First-principles data

| Formula | Space group | Functional | Result |
|---|---|---|---|
| LiAl4 | Cmmm | r²SCAN | ωp,mid/ωp,max (principal values) 0.99; fraction of incident solar radiation absorbed by a flat surface 17 %; visible light transmittance of a film 10 nm thick 9 %; plasmonic quality factor −ε1/ε2 at 350 nm 2.52; 350 nm reflectivity 84 %; reflectance difference between polarizations at 350 nm 1 points |
| ordered Ga0.25Al0.75As | P-43m | r²SCAN | theoretical density 4.09 g/cm³; decomposition energy (negative if stable) 3 meV/atom; crystal binding energy relative to isolated atoms 3.72 eV per atom |
| Ca3GaO | Pm-3m | r²SCAN | cell volume per atom 22 A^3/atom |
| Sc4TiO8 | Amm2 | r²SCAN | calculated minimum direct band gap 3.82 eV |
| BaSrErTaO6 | Cm | r2SCAN+rVV10 | cell volume per atom 14 A^3/atom |
| Ga4SnSb2Se | I-42m | r2SCAN+rVV10 | formation enthalpy -0.2 eV per atom |
| FeCo4Ni2CuB4 | Pm | r²SCAN | theoretical density 8.13 g/cm³; decomposition energy (negative if stable) 117 meV/atom; crystal binding energy relative to isolated atoms 5.26 eV per atom; D(EF) 0.43 per eV per atom |
| Ga4Ti4Ta3NbO24 | Pm | Meep, on r2SCAN with the gap of HSE06 | extinction ratio of the wire grid at 193 nm 41.0 dB; wire-grid transmission for the passed polarisation at 193 nm 27 % |